{"compound": "cation-codoped polar orthorhombic ZrO₂ containing Ge (3.12% of cation sites) and Ce (3.12% of cation sites)", "system": "stress-free, Zr₃₀GeCeO₆₄ SQS supercell, one configuration", "method": "HSE06 hybrid DFT", "εr^S (static, mean)": 26.0, "static dielectric constant along the long a axis at fixed strain": 21.2, "constant-strain static dielectric constant, b-axis component": 28.1, "static relative permittivity εr along the polar c-axis at constant strain": 28.6}
{"compound": "monoclinic (P21/c) ZrO2 with Tm on 6.25% of the cation sites and compensating vacancies on 1.56% of the O sites", "system": "stress-free, one quasi-random Zr30Tm2O63 cell", "method": "HSE06 hybrid DFT", "εr^S (static, mean)": 19.0, "ε_min^S (static, smallest principal value)": 16.2, "intermediate principal value of the clamped static dielectric tensor": 19.8, "highest principal static k value at fixed strain": 21.1}